At the SevenNet-0+D3(BJ) (machine-learned potential) level, the point defect Au_In in 3R-InAgO₂ (1 in 7) shows a ΔE_sub of 4.63 eV. According to DFT-r2SCAN, V5Co (Cmmm) has a DOS within ~0.4 eV of EF of 1.059 states/eV per atom. At the r²SCAN+SOC level, VSn (P6/mmm) (remark: doubtful: the average over energy may be far from the value at the Fermi level itself, and can even change the other way) shows a DOS within ~0.2 eV of EF of 0.763 states/eV per atom. At the r²SCAN+D3(BJ) level, Sn substituting for Se in cinnabar-type HgSe (P3221) (1 in 12) shows a lattice constant a of 4.312 angstrom, a cell parameter along the c axis of 9.806 angstrom, an average distance from the dopant site to its 2 nearest neighbors of 2.695 angstrom and a ΔV/V (per-atom volumes) of 0.659 %. At the MACE-MPA-0 (machine-learned potential) level, MnIr2Al4 (R-3m) shows a K0 of 158 GPa. According to r²SCAN+D3(BJ), Au substituting for Mo in MgMoN2 (P63/mmc) (1 in 8) has a ΔE_sub of 9.50 eV. At the DFT-PBEsol level, HfNb5B4 (P4/m) shows a calculated band gap Eg of 0.00 eV. According to DFT-HSE06, Bi₂GaZr₃TaHf₂ (Amm2, no. 38) (remark: doubtful: it includes the strain energy of another functional's geometry) has a formation energy per atom of -0.43 eV per atom. At the r²SCAN+rVV10 level, BaPd6Sb4 (P-6m2) shows a DOS within ~0.4 eV of EF of 0.454 states/eV per atom. According to TM, WRh3 (Pmmn) has a DOS within ~0.2 eV of EF of 0.828 states/eV per atom. According to DFT-r2SCAN, the (001) surface of RhNi4 (I4/mmm) (8.7 Å film) has a work function Φ of 4.86 eV. According to r²SCAN+rVV10, the (100) surface of ScNiAlN (P4/nmm) (5.0 Å film) has a work function Φ of 3.77 eV. According to r²SCAN+rVV10, AlNi (I4₁/amd, no. 141) has a DOS within ~0.4 eV of EF of 0.260 states/eV per atom. According to DFT-PBEsol, Pb substituting for Ag (site 3 of 3) in Ca2Ag4ZnAl3 (P-4m2) (1 in 16) has a DOS within ~0.4 eV of EF of 0.485 states/eV per atom. At the DFT-PBEsol level, a neutral Pd vacancy (site 3 of 4) in Nb2PtPd9 (P4/mmm) (24-atom cell) shows a DOS within ~0.4 eV of EF of 0.538 states/eV per atom. According to DFT (LDA), the point defect V_P⁰ (9-fold site) in Ru₆CaP₄ (P6̄m2, no. 187) (33-atom cell) has a DOS within ~0.4 eV of EF of 0.786 states/eV per atom.